Formula, Case, Functional, Remark, Result
an O vacancy near the interface of monoclinic ZrO2(001) on amorphous SiO2, "0.6 Å into the amorphous SiO2 from interface 2, at a site bonded to 1 Si + 1 Zr", HSE06, one site in one model; this method missed its lab check, "vertical level above the valence band of monoclinic ZrO2, charge -1 to 0 3.90 eV; reorganization energy in the final charge state, q = -1 → 0 1.05 eV; offset ΔQ of the potential energy minima in the configuration coordinate diagram, 0/-1 3.3 amu^½ Å"
GaN(10-10) (clean surface), "surface Ga atom (bonded to 3 N, and to O of the adsorbate; level with the adsorbate-free surface's top heavy atom) beside intact adsorbed acetylacetone (enol), coverage 1.01 × 10¹⁴ cm⁻²", HSE06 ΔSCF on r2SCAN+rVV10 geometries, "its lab check passed, but had no case like this; at best metastable, as a reacted form is lower", ΔE_B(Ga 2p3/2) relative to the substrate line 0.32 eV
amorphous indium gallium zinc oxide with an atomic ratio of In:Ga:Zn = 5:1:6, "Ga atom (bonded to 5 O; to 4 O without the defect; 3.31 Å from the defect) at an O vacancy (charge +2; the missing O was bonded to 2 In and 2 Zn; nearest metals Zn at 2.2 Å, In at 2.2 Å, Zn at 2.6 Å, In at 2.6 Å and Ga at 3.3 Å)", HSE06 on r2SCAN geometries, such values missed their lab check; a learned potential made the glass, ⁷¹Ga quadrupole coupling constant (C_Q) -13.7 MHz
amorphous indium gallium zinc oxide with an atomic ratio of In:Ga:Zn = 1:3:2, hydroxyl's O at an O vacancy holding two H (charge +2), LAK on r2SCAN geometries, such values missed their lab check; a learned potential made the glass; some sites include a lasting rearrangement of the glass, site-averaged magnitude of C_Q for ¹⁷O (8 sites) 6.37 MHz; smallest absolute ¹⁷O quadrupole coupling constant C_Q among 8 sites 3.80 MHz; maximum magnitude of the ¹⁷O quadrupolar coupling constant C_Q over 8 sites 7.60 MHz; spread (1 s.d.) in the absolute value of the nuclear quadrupole coupling constant C_Q of ¹⁷O among 8 sites 1.17 MHz